[hybrid DFT (HSE06)] ZrSiO4 (I41/amd), P on Si's site, net spin 1 μB at charge -2 and 0 μB at charge -3, in a metastable form at charge -3 (remark: one charge is never the lowest (negative U)): (2-/3-) thermodynamic transition level above the valence band edge = 6.15 eV, (2-/3-) thermodynamic transition level below the conduction band edge = 0.31 eV